Calculated properties

With r²SCAN, we obtain for Pd6Sn2Te in P-62m an EFG Vzz (Sn) of 17.9 ×10²¹ V/m², a (Vxx − Vyy)/Vzz at the Sn site of 0.00, an EFG Vzz (Te) of 4.95 ×10²¹ V/m² and a (Vxx − Vyy)/Vzz at the Te site of 0.00.
Calculations on C10H13CuN3O6 in P-1 with r2SCAN+rVV10 yield an EFG Vzz (Cu) of -10.5 ×10²¹ V/m², a (Vxx − Vyy)/Vzz at the Cu site of 0.03, a size of the Cu NMR quadrupolar coupling CQ of 55.7 MHz and a highest nuclear quadrupole resonance frequency of copper of 27.8 MHz.
Calculations on Y2Ir2Sn in Immm with r²SCAN yield an EFG Vzz (Y) of -6.86 ×10²¹ V/m², a (Vxx − Vyy)/Vzz at the Y site of 0.60, an EFG Vzz (Sn) of -14.0 ×10²¹ V/m² and a (Vxx − Vyy)/Vzz at the Sn site of 0.61.
With r²SCAN, we obtain for NbPd5Cu2 in I4/mmm an EFG Vzz (Nb) of -2.96 ×10²¹ V/m², a (Vxx − Vyy)/Vzz at the Nb site of 0.00, a size of the Nb NMR quadrupolar coupling CQ of 22.9 MHz, a highest nuclear quadrupole resonance frequency of niobium of 3.82 MHz, an EFG Vzz (Cu) of -0.54 ×10²¹ V/m² and a (Vxx − Vyy)/Vzz at the Cu site of 0.00.